DFT results

tetragonal Ga4GeSb2Te (I-4) was studied in G0W0 with spin-orbit coupling, where its calculated band gap equals 0.80 eV. cubic SrO (Pm-3m) was studied in DFT-HSE06, where its calculated band gap equals 4.33 eV. In experiments on SrO (Fm-3m), the band gap is 5.77 eV. Within DFT-HSE06, olivine Mn2GeO4 is found to have a calculated band gap of 2.84 eV. Within DFT-HSE06, monoclinic ordered Hg0.5Cd0.5O (C2/m) is found to have a calculated band gap of 1.93 eV.